Computed values

ZrTiFe2(110) (space group P4/mmm, #123), 10.7 Å thin film; PBEsol; magnetic moment: 0.14 μ_B/atom
FeCo4Ni4 (space group I4/mmm, #139); LDA; magnetic moment: 1.27 μ_B/atom
MnCoPt2Ni2 (space group P2/m), (001) surface, 19.0 Å film; HSE06; magnetic moment: 1.46 μ_B/atom
MnFe3PtNi3 (space group P4mm, #99); HSE06; magnetic moment: 2.06 μ_B/atom
VAlO3(110) (space group P21/m, #11), 10.4 Å thin film; r²SCAN+D3(BJ)-ATM (remark: not the ground state); magnetic moment: 0.40 μ_B/atom
IrCo2NiGa4 (space group R-3m), (11-20) surface, 6.2 Å film; PBEsol; magnetic moment: 0.02 μ_B/atom
Zr2VCu3 (space group R-3m, #166); r2SCAN; magnetic moment: 0.18 μ_B/atom
GdCuCd (space group P-62m), (10-10) surface, 12.8 Å film; HSE03; magnetic moment: 2.67 μ_B/atom
FeCoPt2(100) (space group I4/mmm, #139), 9.4 Å thin film; PBEsol; magnetic moment: 1.43 μ_B/atom
MoFePtNi(100) (space group I-4m2, #119), 5.4 Å thin film; BEEF-vdW; magnetic moment: 0.69 μ_B/atom
ErNiAl (space group P-62m, #189); PBEsol; magnetic moment: 0.85 μ_B/atom [measured: saturation moment per atom = 2.47 μB (Fe2P type, extrapolated from fields up to 20 kOe)]
ScVO3 (space group R-3), (11-20) surface, 5.1 Å film; r2SCAN; magnetic moment: 0.40 μ_B/atom
RhMn3Te8 (space group R-3m, #166), two-dimensional crystal, number of layers: 1; HSE06; magnetic moment: 0.72 μ_B/atom
CsCl-type TmCd (space group Pm-3m), (110) surface, 5.2 Å film; PBEsol; magnetic moment: 0.58 μ_B/atom
MnNi3 (space group I4/mmm, #139); PBEsol; magnetic moment: 1.10 μ_B/atom [measured: MnNi3 (Cu3Au type, Pm-3m): saturation moment per atom = 1.1 μB (0 K, ordered)]
Mo3FeS4 (space group P-1, #2); r2SCAN; magnetic moment: 0.50 μ_B/atom